Simulation summary

LDA run on Au1 Ca2 Ge4 Ir3 (P-4m2), neutral Ge vacancy (VGe) (site 2 of 3), cell size N_atoms = 40 finished: density of states within about 0.4 eV of the Fermi level = 0.567 states/eV per atom
HSE06 run on CoNi4Cu (P4/mmm), (101) surface, 4.8 Å film finished: calculated band gap = 0.00 eV
HSE06 run on Ga4 Ir1 Ni3 Y2 (P-4m2), neutral Ga vacancy (VGa) (site 1 of 3), cell size N_atoms = 30 finished: density of states within about 0.4 eV of the Fermi level = 0.416 states/eV per atom
r²SCAN run on Ni1 P1 Pd1, thin (100)-oriented layer, ~14 Å thick, indexed on the ordered crystal's axes, outermost Ni replaced by Mn finished: density of states within about 0.2 eV of the Fermi level = 0.434 states/eV per atom, spin polarisation near the Fermi level = -6.08 %, largest spin moment on one atom = 3.458 μB
PET-MAD-S 1.6 (machine-learned potential) run on Hg3 S1 Se7 Zn5 (Pm), neutral Li in an interstitial position (Li_i), 32-atom cell, chemical potentials of the pure elements finished: formation energy = -1.06 eV
PBEsol run on Co4 Fe1 Ni1 (P3m1) finished: elastic constant C13 = 114.9 GPa, elastic constant C33 = 400.8 GPa, elastic constant C44 = 70.77 GPa, largest spin moment on one atom = 2.172 μB, Poisson's ratio (Hill average) = 0.325, longitudinal speed of sound in a polycrystal = 5.992 km/s
rVV10 run on Pt2 S4 Te2 V1 (C2/m), 2D form, number of layers: 2 finished: cleavage energy = 0.42 J/m2
LDA run on Ag4CdHgSi2Se2Te6 (Cm) (remark: doubtful: it includes the strain energy of another functional's geometry) finished: formation energy = -0.03 eV/atom
PBEsol run on Co13 Pt3 (P-6m2), Pt-site Fe (FePt) (site 1 of 2), 1/9 substitution finished: density of states within about 0.4 eV of the Fermi level = 1.032 states/eV per atom, spin polarisation near the Fermi level = -55.53 %, net spin moment of the cell = 70.77 μB, largest spin moment on one atom = 2.671 μB
PBEsol run on W2Mo4AlGa (Pmmm) finished: bulk modulus = 254 GPa
r²SCAN run on As2 Mg1 (Pna21) finished: mean electron effective mass = 0.47 m_e
BEEF-vdW run on LiNbO3-type zinc metatitanate (R3c), Ti-site In (InTi), 1/14 substitution (remark: doubtful: it includes the strain energy of another functional's geometry) finished: substitution energy = 6.40 eV